Calculated properties

PBEsol + transition-state theory with r2SCAN vibrations gives interstitial Al in CuAl (#12) (cell with β = 125°) (remark: the same calculation in r2SCAN missed its lab check on diffusion in compounds; its lowest form is Al on Cu's site plus Cu interstitial) a log10(D_defect,c / cm² s⁻¹) at 300 °C of -10.7.

PBEsol + transition-state theory with r2SCAN vibrations gives a vacancy on the Al sublattice in Ni2Al3 (#164) (remark: the same calculation in r2SCAN missed its lab check on diffusion in compounds) a log10 D_defect (cm²/s) at 300 °C, in-plane (⊥ c) of -8.1.